Calculations on T2-Ta5B2Si with PET-OMat-S (machine-learned potential) yield a K_0 of 244 GPa.
With PET-OMat-S (machine-learned potential), we obtain for orthorhombic ZrWSi4 [Amm2] a K_0 of 146 GPa.
With optB88-vdW, we obtain for L12 Pt3Pb [Pm-3m] a K_0 of 176 GPa.
Calculations on chalcopyrite ZnSiSb2 with PET-OMAD-S (machine-learned potential) yield a K_0 of 52 GPa.